First-principles data

| Formula | Space group | Case | Functional | Remark | Result |
|---|---|---|---|---|---|
| MnSn2O2Cl2 | C2/m | sheet, 2 layers | rVV10 | not the ground state | ionisation energy 4.81 eV |
| CrRu2Sn | Fm-3m | - | DFT-LDA | not the ground state | volume per atom 14.2 Å³/atom |
| MgSc2MnO6 | R-3, rhombohedral | - | HSEsol | - | maximum site-projected spin moment 2.737 Bohr magnetons |
| ScTiNi2 | P4/mmm, tetragonal | - | HSE | - | calculated band-gap energy 0.00 eV |
| Y8CuTe4Se3 | R-3m | neutral Te vacancy (site 2 of 2), 32-atom cell | TM | - | near-Fermi-level density of states (DOS, window half-width ≈ 0.4 eV) 0.522 states/eV per atom |
| Cs2NbSeCl5(100) slab | I4mm, tetragonal | 3.6-Å-thick slab | HSE12 | - | electron affinity (EA) 3.68 eV |
| Sc2IrPt | P4/mmm, tetragonal | - | GGA-PBEsol | - | wavenumber of the lowest-lying optical phonon at the Brillouin zone centre (negative if imaginary) 84.59 cm-1 |
| perovskite rubidium copper trifluoride | I4/mcm, tetragonal | - | r²SCAN | - | near-Fermi-level density of states (DOS, window half-width ≈ 0.4 eV) 0.278 states/eV per atom; GH 22.11 GPa; E_Hill 57.13 GPa; C11 69.68 GPa; C12 7.26 GPa; C13 48.24 GPa |
| BaLaNO | Pmc21, orthorhombic | neutral fluorine interstitial (F_{i}), 32-atom supercell | r2SCAN0 | doubtful: the run may have ended in a false, metastable or unconverged electronic or spin state | calculated largest energy gap near the Fermi level 2.270 eV; calculated HOMO-LUMO gap 0.000 eV; net magnetic moment of the simulation cell (spin only) 0.500 Bohr magnetons; maximum site-projected spin moment 0.212 Bohr magnetons |
| Sb2ScAlO6 | R3m, rhombohedral | - | DFT-LDA | doubtful | harmonic average of the effective mass of holes over crystal directions 2.894 m_e |
| PdZn8 | I4/mmm | (110) surface, 11.5 Å film | HISS | doubtful: it includes the strain energy of another functional's geometry | specific surface energy 1.16 J m⁻² |
| BaNiSn | P213 | (001) surface, 10.3 Å film | HSE | - | near-Fermi-level density of states (DOS, window half-width ≈ 0.2 eV) 0.348 states/eV per atom |
| Al5B2P2As5 | R3m, rhombohedral | silicon substitutional on aluminum (SiAl) (site 2 of 5), 1 of 15 replaced | r²SCAN | - | energy of substitution 1.78 eV |
| CaPdIn | P31m | neutral N interstitial, 27-atom cell | HSE | - | near-Fermi-level density of states (DOS, window half-width ≈ 0.4 eV) 0.366 states/eV per atom |
| La2Pt3As | Fmmm, orthorhombic | bismuth substitutional on arsenic (BiAs), 1 of 6 replaced | r2SCAN+D3(BJ)-ATM | - | energy of substitution 1.57 eV |
| WPd4(001) slab | I4/m, tetragonal | 7.6-Å-thick slab | HSE | doubtful: it includes the strain energy of another functional's geometry | specific surface energy 2.15 J m⁻² |
| KLiO(001) slab | Cmce, orthorhombic | 12.8-Å-thick slab | WC | - | electron affinity (EA) 1.79 eV |
| HfSSe | - | neutral selenium on the hafnium site (SeHf) (next to 2 S and 4 Se) in a sheet, 36-atom supercell | HISS+SOC | - | calculated largest energy gap near the Fermi level 2.059 eV; calculated HOMO-LUMO gap 2.059 eV |
| Mg3Y3AuAgCu | P3, trigonal | neutral silver self-interstitial (Ag_{i}), 27-atom supercell | r2SCAN+SOC | - | near-Fermi-level density of states (DOS, window half-width ≈ 0.4 eV) 0.662 states/eV per atom |
| TiNb3(110) slab | Fm-3m, cubic | 9.2-Å-thick slab | GGA-PBEsol | - | specific surface energy 2.18 J m⁻² |
| PdNiSn | - | (010) film, about 9 Å thick (on the ordered crystal's own axes), with Au for the outermost Pd | vdW-DF-cx | - | work function φ 4.52 eV |
| Mg6Sn5Bi | C2/m, monoclinic | zinc substitutional on tin (ZnSn) (site 3 of 3), 1 of 10 replaced | GGA-PBEsol | - | energy of substitution 0.35 eV |
| tetragonal sodium alanate(101) slab | - | 9.0-Å-thick slab | DFT-LDA | - | calculated Eg (direct) 4.243 eV |
| BaMg2Zn2Ge2 | R-3m | Sb substituting for Ge, 1 in 8 | GGA-PBEsol | - | near-Fermi-level density of states (DOS, window half-width ≈ 0.4 eV) 0.249 states/eV per atom |
| PtCu3 | I4/mmm, tetragonal | palladium substitutional on copper (PdCu) (site 2 of 2), 1 of 24 replaced | r²SCAN | - | near-Fermi-level density of states (DOS, window half-width ≈ 0.4 eV) 0.388 states/eV per atom |
| ScCoCuSn | F-43m | neutral Sc vacancy, 32-atom cell, from the pure elements | r²SCAN | doubtful | formation energy E_f 0.96 eV |
| FeCo2Pt5Ni2(110) slab | P2/m, monoclinic | 9.2-Å-thick slab | r²SCAN | - | specific surface energy 2.18 J m⁻² |
| InAl4As2Sb3 | Cm | - | revTPSS | - | optical reflectance for 589 nm light 38.30 %; n(589 nm) 4.190; extinction coefficient at 589 nm 0.475; n(193 nm) 0.901; extinction coefficient at 193 nm 2.288 |
| SrIn2Bi(100) slab | Pmmn, orthorhombic | 7.3-Å-thick slab | GGA-PBEsol | - | work function φ 2.77 eV |
| Pt2Al | Pnma | - | r²SCAN | - | volume per atom 14.6 Å³/atom |
| NbSi3C4 | Pm, monoclinic | germanium substitutional on carbon (GeC) (site 1 of 8), 1 of 16 replaced | GGA-PBEsol | - | energy of substitution 2.89 eV |
| Fr2SnI4 | I4/mmm | (100) surface, 12.3 Å film | HSE12s | doubtful: it includes the strain energy of another functional's geometry | specific surface energy 0.07 J m⁻² |